Calculated properties

| Formula | Space group | Case | Theory | Remark | Result |
|---|---|---|---|---|---|
| Zn at the Cu(111)/bcc Ta(110) coincidence interface | - | area per solute 0.78 nm², surface cell ratio 14:10, relative rotation 10.2°, residual Ta strain 3.1% / -2.7% | DFT (r2SCAN) | not checked against measurements; an idealized interface, with no sites tried inside the Ta | minimum segregation energy over all sites, relative to a substitutional site in bulk Cu (negative if bound) -0.07 eV |
| α-cristobalite SiO2(101) with 4.9 single silanols per nm² | - | O atom (in C3H9O3Si; bonded to O and C; accepting an H bond from O) of the adsorbed product of the step O-SiMe3* + O3 → O-SiMe2(OOOMe)* (earlier: SiMe3(NMe2) binds at O-H and loses NMe2 as HNMe2), coverage 0.61 per nm² | r2SCAN on r2SCAN+rVV10 geometries | the product may have lower forms | net Bader charge of the oxygen atom in the ground state -0.58 e |
| gaseous SnMe(NH2)2 | - | name: diamido(methyl)tin | CCSD(T)//ωB97X-D3(BJ) | not checked against measurements | vertical IE 7.10 eV; adiabatic ionization energy 6.30 eV; E(neutral) − E(anion) with both at the neutral equilibrium geometry 1.20 eV; EA_adiab 1.89 eV; vertical detachment energy (VDE) of the anion 2.57 eV |
| Ge-Ge bond cleavage by HF in the germanium cluster model Ge(GeH3)3-GeH3 in water | - | explicit solvation by 3 extra waters, 1 molar etchant, direct channel, not via an adduct | LC-ωPBE-D3(BJ)/SMD//B3LYP-D4 | this method missed its lab check; ωB97M-V's barriers for Ge and SiGe are far above those from measured etch rates | ΔG‡ at 25 °C (maximum rise in G from the reactants or any prior minimum) 188.6 kJ/mol; lg(k/s⁻¹) per bond from Eyring theory at 25 °C and c(etchant) = 1 mol/L -20.2 |
| beta-Ga2O3 | C2/m | Fe on Ga's site, on the Ga site with 6 O neighbours at a mean 2.00 Å, net spin 5 μB at charge 0 and 4 μB at charge -1 | DFT (r2SCAN) | one charge would lose its carrier to a band; this level is far from its measurements; such energies were too low in their lab check | vertical photoionisation energy for electron release from charge state -1 0.62 eV |
| O interstitial in 4:1:1 (In:Ga:Zn) amorphous In-Ga-Zn oxide | - | at a site where it rests at charge 0 as a peroxide ion, with O bonded to In at 2.16 Å, In at 2.18 Å, and O bonded to Zn at 2.07 Å, In at 2.32 Å, In at 2.40 Å, Fermi level at the conduction band minimum, against ½O2 | hybrid DFT (HSE06) | a learned potential made the glass; not checked against measurements, and a related check on crystals missed; a single hole may be bound too weakly; one site in one model | ΔEf (charge -1) 0.23 eV |
| clean tantalum (110) surface | - | ordered monolayer of the thiol C2H6S (R-SH → RS* + ½ H2, R = ethyl), Γ = 3.72 molecules nm⁻², 2/cell | rev-vdW-DF2 | - | mean number of adsorbate–substrate bonds 4 per molecule; average adsorbate–substrate bond length d(S–Ta) 2.58 Å |
| Al7BN8 | Cm | point defect Ta(Al), atomically ordered alloy, substitution at the 4b Wyckoff site, 4 neighbouring N atoms, average site–N distance 1.90 Å | r2SCAN with HSE06 band edges | spin-orbit coupling matters here, and is left out; less sure for a partly filled d or f shell; the host's gap may be too narrow | E(+/2+) - E_VBM 3.27 eV; E_CBM - E(+/2+) 1.81 eV; E(0/+) - E_VBM 3.62 eV; E_CBM - E(0/+) 1.47 eV; E(−/0) - E_VBM 4.26 eV; E_CBM - E(−/0) 0.83 eV |